First-principles data

formula, symmetry, case, method, remark, result
Cd2HgSSe2, Imm2, "(010)-oriented surface, atoms: as cut", r2SCAN+rVV10, -, semilocal ionization energy 5.39 eV; χ (semilocal DFT) 4.84 eV
Cu3Pd5, Cmmm, -, r2SCAN+rVV10, -, calculated E_gap 0.00 eV
Cd3Re(H2PO3)8·4H2O, P1, -, DFT (r2SCAN), -, mean atomic volume 10.2 Å3/atom
Ba24O40PSi7, I-4m2, -, r2SCAN0, -, magnetic moment 0.00 Bohr magnetons per atom
NbScSi, Pnma, -, DFT (r2SCAN), -, compression modulus 124 GPa
MnSeTe4Zn4, I-4, -, r2SCAN+rVV10, -, crystal density 5.48 g cm⁻³; decomposition energy (negative if stable) 38 meV per atom; cohesive energy Ec 2.87 eV per atom
ScPt2In, Fm-3m, (211) surface, DFT (r2SCAN), perhaps lowered by a distortion, surface energy 1.27 J/m²
C4RuSc3, Immm, -, r2SCAN+rVV10, -, compression modulus 197 GPa